Simulation summary

Crystal; Case; Functional; Remark; Calculated VBM–CBM gap [eV]
half-Heusler YNiBi; under biaxial strain of -2% in the (001) plane; HSEsol; doubtful: the run may have ended in a false, metastable or unconverged electronic or spin state; 0.22